Crystal	Symmetry	System	Theory	Result
Ba₂PrMn₃O₉	P3̄c1	-	PBE+U	unit cell dimension a 5.615 Å; cell parameter along the c axis 13.63 Å
BaMgPCl	P4/nmm	using the BaMgAsCl cell parameters	PBE	electronic DOS in a window of about ±0.2 eV centered on the Fermi energy 0.086 states/eV per atom